Calculated properties

Ba4Pt2ZnCuSb4 (space group Imm2) was studied in DFT (PBEsol) (remark: doubtful: the cell and its end members may not have kept one structure), where its ΔE_mix vs. P-6m2 Ba2PtCuSb2 and P-6m2 Ba2PtZnSb2 equals -25.51 meV atom⁻¹.